r2SCAN+rVV10 run on Mg3Ge2Te2 (P-3m1) finished: theoretical density = 4.18 g cm⁻³, E_compound − E_competing phases = 190 meV/atom, atomization energy per atom = 3.13 eV atom⁻¹
r2SCAN+rVV10 run on HfWSe4Cl2 (C2) finished: theoretical density = 6.56 g cm⁻³, E_compound − E_competing phases = 27 meV/atom, atomization energy per atom = 4.73 eV atom⁻¹
r²SCAN run on FeRuP (P-62m) finished: theoretical density = 8.14 g cm⁻³, atomization energy per atom = 5.19 eV atom⁻¹, total DOS at the Fermi energy = 0.362 per eV per atom
r²SCAN run on PbLaMgTaO6 (R3, rhombohedral) finished: theoretical density = 8.34 g cm⁻³, E_compound − E_competing phases = 17 meV/atom, atomization energy per atom = 6.29 eV atom⁻¹